Computed values

r2SCAN+U run on monoclinic La2NiPdO6 (C2/m) finished: largest spin moment within a sphere = 1.61 μB
r2SCAN+U run on monoclinic Sr3FeSb2O9 (C2/m) finished: largest spin moment within a sphere = 3.38 μB
r²SCAN run on tetragonal FeNi3Al4 (P4/mmm) finished: largest spin moment within a sphere = 2.30 μB
r2SCAN+U run on triclinic NaCo2As3O10 (P-1) finished: largest spin moment within a sphere = 2.62 μB
r²SCAN run on CeB6 (Pm-3m) finished: largest spin moment within a sphere = 0.95 μB; vs experiment: ordered moment = 0.7 μB (CaB6 type, for Ce, 1.3 K)
r²SCAN run on monoclinic Li5RhO5 (C2/m) finished: largest spin moment within a sphere = 0.95 μB
r²SCAN run on HfMn4In (F-43m) finished: largest spin moment within a sphere = 3.27 μB, best other order less best altermagnet = -127 meV per magnetic atom
r²SCAN run on tetragonal V2WMn (P4/mmm) finished: largest spin moment within a sphere = 2.82 μB